According to LDA, Ga-doped polar orthorhombic ZrO2 (Pca2₁) with Ga on 6.25% of cation sites and charge-compensating vacancies on 1.56% of O sites (zero stress, one Zr30Ga2O63 special quasirandom structure (SQS)) has a mean static dielectric constant at fixed strain of 28.4, a κ along the long axis a (static, fixed strain) of 21.4, a static dielectric constant along b at fixed strain of 27.7 and an ε33^S (static, polar axis c) of 36.0.

According to r2SCAN, tetragonal (P42/nmc) ZrO2 with Ba on 3.12% of the cation sites and compensating vacancies on 1.56% of the O sites (clamped to the polar phase's (111) plane at 0% biaxial strain, in its own lowest orientation, one quasi-random Zr31BaO63 cell) (remark: the same calculation in r2SCAN+rVV10 missed its lab check; linear only in small fields) has a mean static dielectric constant at fixed strain of 61.6, an out-of-plane static permittivity at fixed strain, fourfold axis about 55° from the film normal of 55.8, a lowest principal low-frequency permittivity at constant strain, electronic plus ionic of 21.4, a middle eigenvalue of the static dielectric tensor at fixed strain of 67.7 and a greatest principal value of the static relative permittivity tensor at zero strain change of 95.6.

According to LDA, monoclinic (P21/c) HfO2 with Gd on 12.5% of the cation sites, Ti on 6.25% of the cation sites and compensating vacancies on 3.12% of the O sites (stress-free, one quasi-random Hf26Gd4Ti2O62 cell) has a mean static dielectric constant at fixed strain of 18.2, a lowest principal low-frequency permittivity at constant strain, electronic plus ionic of 15.0, a middle eigenvalue of the static dielectric tensor at fixed strain of 19.0 and a greatest principal value of the static relative permittivity tensor at zero strain change of 20.8.

At the r2SCAN+rVV10 level, Nd-doped polar orthorhombic ZrO2 (Pca2₁) with Nd on 12.5% of cation sites and charge-compensating vacancies on 3.12% of O sites (zero stress, one Zr28Nd4O62 special quasirandom structure (SQS)) (remark: the polar phase is strongly distorted) shows a mean static dielectric constant at fixed strain of 30.4, a κ along the long axis a (static, fixed strain) of 23.2, a static dielectric constant along b at fixed strain of 30.6 and an ε33^S (static, polar axis c) of 37.5.

According to PBEsol, Pca2₁ Hf0.5Zr0.5O2 with 6.25% Ge on the cation sites (zero stress, one Hf15Zr15Ge2O64 special quasirandom structure (SQS)) has a mean static dielectric constant at fixed strain of 25.5, a κ along the long axis a (static, fixed strain) of 20.7, a static dielectric constant along b at fixed strain of 28.4 and an ε33^S (static, polar axis c) of 27.4.

According to r2SCAN+rVV10, Lu-doped polar orthorhombic ZrO2 (Pca2₁) with Lu on 6.25% of cation sites and charge-compensating vacancies on 1.56% of O sites ((111) film, 0% epitaxial strain, one Zr30Lu2O63 SQS supercell) (remark: not checked against measurements) has a mean static dielectric constant at fixed strain of 24.9, an out-of-plane static dielectric constant at fixed strain of 24.6, an average ion-clamped dielectric constant ε∞ of 4.98, a κ along the long axis a (static, fixed strain) of 21.0, a static dielectric constant along b at fixed strain of 26.1 and an ε33^S (static, polar axis c) of 27.5.

At the LDA level, CaHfO3 (perovskite) ((001) film, +1% epitaxial strain, P21/m phase, pseudocubic a ≤ b, monodomain, at constant strain and T = 0 K) (remark: not checked against measurements) shows an average total (electronic + ionic) dielectric constant of 33.0, a static k value in the film thickness direction of 22.9, a static εr (E ∥ a) of 27.4, a static κ along the b axis of 48.9 and a static dielectric constant along c of 22.8.

According to r2SCAN+rVV10, t-ZrO2:Mg (P42/nmc) with 9.38% Mg on the cation sublattice and 4.69% charge-compensating V_O on the O sublattice (zero stress, one Zr29Mg3O61 special quasirandom structure (SQS)) (remark: this method missed its lab check) has a mean static dielectric constant at fixed strain of 37.1, a lowest principal low-frequency permittivity at constant strain, electronic plus ionic of 21.7, a middle eigenvalue of the static dielectric tensor at fixed strain of 43.1 and a greatest principal value of the static relative permittivity tensor at zero strain change of 46.5.